First-principles data

* low-density non-crystalline InGaZnO₄ (mass density 5.24 g/cm³), O atom (neighbours Ga at 1.86 Å (which has 4 O), In at 2.08 Å (4 O), In at 2.12 Å (5 O); 2.5 Å from the defect) at an O vacancy (charge +1; the missing O was bonded to 1 In and 2 Zn; nearest metals Zn at 2.0 Å, In at 2.2 Å, Zn at 2.9 Å, Ga at 3.1 Å and Ga at 3.3 Å): HSE06 on r²SCAN geometries (remark: not checked against measurements; a learned potential made the glass; it may ionize in a larger cell; this form is never the stable one in HSE06) ¹⁷O Fermi contact term -131 MHz, ¹⁷O hyperfine principal value (smallest in magnitude) -123 MHz, intermediate-magnitude principal value of the ¹⁷O hyperfine tensor -124 MHz, principal value of A(¹⁷O) with the largest magnitude -144 MHz